Simulation summary

Formula & Space group & Theory & Result \\
\hline
orthorhombic Ga2ZnPd4Sc & Immm, orthorhombic & r²SCAN & density 9.270 g/cm³; mean distance to the nearest neighbour 2.675 Å; lattice constant a 6.212 Å; lattice constant b 6.333 Å; lattice constant c 12.30 Å \\
BGa3Al3Sb7 & R3m & r²SCAN & density 4.939 g/cm³; mean distance to the nearest neighbour 2.584 Å; lattice constant a 4.274 Å; lattice constant c 73.52 Å; mean distance from the B site to its 4 nearest neighbours 2.492 Å \\